Calculated properties

formula & case & theory & remark & theoretical Eg(Γ) before the molecule arrives [eV] \\
\hline
amorphous-phase La2Si2O7 & reaction La-O + HBr → La-Br + H-O of one molecule with one La-O bond, at one 2.41 Å bond chosen for a low-lying TS, where the attacked La has 7 O neighbors and the leaving O has 1 Si and 2 La, at 97° and 121° to the bond & PBE0-D3(BJ) on r2SCAN+rVV10 geometries & a learned potential made the glass & 6.68 \\